First-principles data

| formula | case | functional | result |
|---|---|---|---|
| HfO2 with the monoclinic P21/c structure, La acceptors on 6.25% of the cation sublattice, O-site vacancies (1.56%) providing charge compensation | clamped to the polar phase's (001) plane at -1% biaxial strain, in its own lowest orientation, one quasi-random Hf30La2O63 cell | r²SCAN+rVV10 | Z*(La), mean 4.32 e; Z*(Hf), mean 5.12 e; Z*(O), mean -2.58 e |
| monoclinic Hf0.5Zr0.5O2 of space group P21/c doped with La at a 6.25% cation-site fraction and F at a 3.12% anion-site fraction | stress-free, one quasi-random Hf15Zr15La2O62F2 cell | r²SCAN+rVV10 | Z*(La), mean 4.35 e; Z*(Hf), mean 5.17 e; Z*(Zr), mean 5.23 e; Z*(O), mean -2.61 e; Z*(F), mean -1.56 e |